Computed values

## OsPbO3 [I41/amd, no. 141], neutral lead vacancy, 40-atom cell, from the pure elements
DFT-HSE06 results
remark: doubtful: it includes the strain energy of another functional's geometry
formation energy: 0.80 eV